DFT results

1. amorphous SiO2 terminated with free OH groups at 1.4 per nm², etch step (*O)2SiF2 + HF(g) → (*O)SiF3 + *OH (HF breaking the Si-O back bond, with a neighbouring group of the surface as the proton's relay; once the site has reacted with 1 HF), at the Si atom initially bonded to two F (1.58, 1.58 Å) and two O (1.59, 1.60 Å), 1.60 Å bond cleaved, 1.45 nm² surface cell: r2SCAN+rVV10 (remark: one patch of a glass that a learned potential made; one site of one small amorphous model; other bonds change too; the surface is metastable, as it has a lower form) ZPE correction to E_a (adsorbed state → TS) -0.09 eV, zero-point energy difference, transition state minus isolated reactants -0.01 eV
2. otherwise clean germanium (001)-(2×1) surface, reaction In(CH3)2* → InCH3* + CH3* (decomposition of an adsorbed fragment; the group's CH3 moves to a surface Ge atom that is bonded to its site, and its In atom bonds to a surface Ge atom that is two bonds from its site) at neighbouring atoms of two dimers in one row (Ge-In(CH3)2 and Ge-CH3), 2.56 nm² surface cell: r2SCAN+rVV10 (remark: the surface rearranged as it relaxed) ΔZPE‡ -0.02 eV, ZPE contribution to the reaction energy ΔE 0.03 eV
3. H-covered Si(111), reaction SiHCl(g) + H* → SiH2Cl* (insertion in a surface bond) at a surface Si atom, 1.15 nm² cell: r2SCAN+rVV10 ΔZPE (adsorbed reactants → transition state) -0.01 eV, zero-point correction to E_TS − E(separated reactants) 0.04 eV, vibrational zero-point contribution to the adsorption energy ΔE_ads in the pre-reaction complex 0.05 eV, zero-point correction to the reaction energy (from the separated reactants to the product) 0.11 eV
4. hydrogen-passivated silicon (001) 2×1 surface having SB steps with rebonded edge atoms, reaction H* + H* → H2(g) (recombinative desorption) at two neighbouring rebonded atoms at a step's foot (Ge-H and Ge-H), 4.73 nm² surface cell: r2SCAN+rVV10 ΔZPE‡ -0.07 eV, zero-point energy correction to the reaction energy to the separated products -0.14 eV
5. hydroxylated bixbyite In2O3(111), OH_br density = 3.4 nm⁻² (br = bridging), reaction O-H* + SiH(NMe2)3 → O-SiH(NMe2)2* + HNMe2 (first ligand exchange), 1.78 nm² surface cell: r2SCAN+rVV10 zero-point vibrational energy (ZPVE) correction to the barrier height, measured from the adsorbed state 0.01 eV, zero-point vibrational contribution to the energy of the activated complex, relative to the separated reactants 0.02 eV, change in the pre-reaction adsorption energy on including ZPE 0.01 eV, ZPE correction to the reaction energy, separated reactants → separated products 0.00 eV
6. β-ZrF4 (100) surface, ligand transfer F* + BCl3 → Cl* + BFCl2, which hands Cl to a top Zr atom (originally bonded to 6 F; already with 2 Cl in place of as many F), 1.54 nm² surface cell: r2SCAN+rVV10 ΔZPE of activation from the adsorbed state 0.00 eV, zero-point contribution to the energy of the transition state above the separated reactants 0.02 eV, ZPE contribution to the adsorption energy of the unreacted adsorbed state 0.02 eV
7. pristine Ir(111) surface, reaction Ta(NMe2)5 → Ta(NMe2)4* + NMe2* (dissociative adsorption), 1.02 nm² surface cell: r2SCAN+rVV10 (remark: crowded by its periodic images) zero-point vibrational energy (ZPVE) correction to the barrier height, measured from the adsorbed state -0.02 eV, zero-point vibrational contribution to the energy of the activated complex, relative to the separated reactants -0.03 eV
8. otherwise H-covered Si(001)-2×1, with one C atom in the nearest like top site that isn't bonded to the site, reaction SiH2Cl2(g) → SiH2Cl* + Cl* (dissociative adsorption) at the two atoms of one dimer (bare Si and bare Si), 2.36 nm² cell: r2SCAN+rVV10 zero-point vibrational energy (ZPVE) correction to the barrier height, measured from the adsorbed state -0.01 eV, zero-point vibrational contribution to the energy of the activated complex, relative to the separated reactants 0.00 eV, change in the pre-reaction adsorption energy on including ZPE 0.01 eV, ZPE correction to the reaction energy, separated reactants → product 0.02 eV
9. β-Si3N4(0001) (NH2: 6.0 nm⁻², NH: 6.0 nm⁻²), etch step (*N)2ZrF2 + H2O(g) → (*N)ZrF2(OH) + *NH (H2O breaking the Zr-N back bond; once the site has reacted with 1 HF; Zr in place of the reacting Si atom; the site also has a dative bond to *NH; the site also has a dative bond to *NH2), 1.50 nm² surface cell: r2SCAN+rVV10 ZPE correction to E_a (adsorbed state → TS) -0.09 eV, zero-point energy difference, transition state minus isolated reactants 0.00 eV, ZPE(adsorbed reactant state) − ZPE(separated reactants) 0.09 eV, zero-point energy correction to the reaction energy relative to the separated reactants 0.09 eV
10. fluorinated monoclinic HfO2(-111), with 18.3 F per nm², ligand transfer F* + Si(CH3)4 → CH3* + SiF(CH3)3, which hands CH3 to a top Hf atom (originally bonded to 5 F and 3 O), 1.31 nm² cell: r2SCAN+rVV10 (remark: other bonds change too; the starting site has a lower form; the surface is metastable, as it has a lower form) ΔZPE of activation from the adsorbed state -0.01 eV, zero-point contribution to the energy of the transition state above the separated reactants 0.03 eV
11. hydroxylated α-Al2O3(1-102), with 4.1 terminal OH and 4.1 bridging OH per nm², reaction O-H* + SiMe3(NMe2) → O-SiMe3* + HNMe2 (first ligand exchange), 1.22 nm² surface cell: r2SCAN+rVV10 (remark: other bonds change too; the saddle may be that of another motion) zero-point vibrational energy (ZPVE) correction to the barrier height, measured from the adsorbed state 0.03 eV, zero-point vibrational contribution to the energy of the activated complex, relative to the separated reactants 0.07 eV
12. fluorinated hexagonal wurtzite (P6_3mc) ZnO(10-10) with 11.9 F/nm², ligand transfer F* + Hacac → acac* + HF, which hands acac to a top Zn atom (originally bonded to 4 F and 1 O), 1.34 nm² surface cell: r2SCAN+rVV10 (remark: the surface is metastable, as it has a lower form) ΔZPE of activation from the adsorbed state -0.07 eV, zero-point contribution to the energy of the transition state above the separated reactants -0.05 eV, ZPE contribution to the adsorption energy of the unreacted adsorbed state 0.02 eV, ZPE correction to the reaction energy (separated reactants → separated products) -0.09 eV
13. (110) surface of molybdenum carrying 0.9 Cl per nm² on the terrace, etch step *MoO2Cl + *Cl → MoO2Cl2(g) (the Mo is an adatom, and takes Cl from the terrace), 1.12 nm² surface cell: r2SCAN+rVV10 zero-point energy correction to the barrier height -0.02 eV, zero-point correction to the reaction energy to the separated products 0.01 eV
14. hydroxylated anatase TiO2(001) surface with a terminal OH density of 4.7 nm⁻², reaction O-H* + O-Ti(NMe2)3* → (O)2Ti(NMe2)2* + HNMe2 (later ligand exchange; following O-H* + Ti(NMe2)4 → O-Ti(NMe2)3* + HNMe2; the grafted Ti is bonded to one O of the surface), 1.28 nm² surface cell: r2SCAN+rVV10 zero-point correction to the activation barrier (from an intermediate) -0.01 eV
15. otherwise clean GaAs(110), reaction Ga(CH3)2* → GaCH3* + CH3* (decomposition of an adsorbed fragment; the group's CH3 moves to a surface Ga atom that is bonded to its site, and its Ga atom bonds to a surface As atom that is two bonds from its site) at two bonded surface atoms (Ga-CH3 and As-Ga(CH3)2), 1.35 nm² cell: r2SCAN+rVV10 ΔZPE‡ -0.02 eV, ZPE contribution to the reaction energy ΔE 0.00 eV
16. otherwise bare Si(001)-(2×1) with one P atom immediately beneath the site, reaction GeH3* → GeH2* + H* (decomposition of an adsorbed fragment; the group's H moves to a surface Si atom that is three or more bonds from its site, and its Ge atom bonds to a surface Si atom that is two bonds from its site) at the two atoms of one dimer (Si-GeH3 and Si-H), 2.36 nm² surface cell: r2SCAN+rVV10 (remark: a bare dimer is flat rather than buckled in some state; its electronic state is in doubt) ΔZPE‡ -0.10 eV
17. (0001) surface of rhenium carrying 3.8 F per nm² on the terrace, etch step *ReO3 + *F → ReO3F(g) (the Re is an adatom, and takes F from the terrace), 1.05 nm² surface cell: r2SCAN+rVV10 (remark: the saddle covers only part of the step) zero-point energy correction to the barrier height -0.02 eV
18. Nb(110) with 0.8 Cl per nm² on its terrace, etch step *NbCl + *Cl → NbCl2(g) (the Nb is an adatom, and takes Cl from the terrace), 1.23 nm² cell: r2SCAN+rVV10 zero-point energy correction to the barrier height -0.01 eV
19. adsorbate-free Si(001)-(2×1) with one As atom immediately below the reaction site, reaction AsH3(g) → AsH2* + H* (dissociative adsorption) at the two atoms of one dimer (bare Si and bare Si), 2.36 nm² surface cell: r2SCAN+rVV10 zero-point vibrational energy (ZPVE) correction to the barrier height, measured from the adsorbed state -0.09 eV, zero-point vibrational contribution to the energy of the activated complex, relative to the separated reactants -0.01 eV, change in the pre-reaction adsorption energy on including ZPE 0.07 eV, ZPE correction to the reaction energy, separated reactants → product 0.07 eV
20. NH2/H-terminated AlN(10-10) (one NH2 per surface Al, one H per surface N), reaction N-AlMe2* + N → N-AlMe(CH2)* + NH (hydrogen abstraction by a radical; following N-H* + AlMe3 → N-AlMe2* + CH4; the grafted Al is bonded to one N and one NH2 of the surface), 0.93 nm² supercell: r2SCAN+rVV10 ΔZPE (adsorbed reactants → transition state) -0.17 eV, zero-point correction to E_TS − E(separated reactants) -0.16 eV, ZPE correction to the reaction energy from separated reactants to separated products -0.15 eV
21. (0001) surface of ruthenium carrying 6.0 Cl per nm² on the terrace, etch step *RuOCl + *Cl → RuOCl2(g) (the Ru is an adatom, and takes Cl from the terrace), 1.01 nm² surface cell: r2SCAN+rVV10 (remark: the saddle may be that of another motion) zero-point energy correction to the barrier height 0.00 eV
22. H-covered In0.5Ga0.5P(001)-2×2, reaction PH3(g) + H* → PH2* + H2(g) (exchange with a surface group; the molecule's H atom bonds to the surface group's H atom, and the rest of the molecule stays on the surface) at a surface P atom, one H on each dimer, 1.28 nm² cell: r2SCAN+rVV10 (remark: one random arrangement of the alloy) zero-point vibrational energy (ZPVE) correction to the barrier height, measured from the adsorbed state -0.09 eV, zero-point vibrational contribution to the energy of the activated complex, relative to the separated reactants -0.05 eV, change in the pre-reaction adsorption energy on including ZPE 0.04 eV, ZPE correction to the reaction energy, separated reactants → separated products -0.12 eV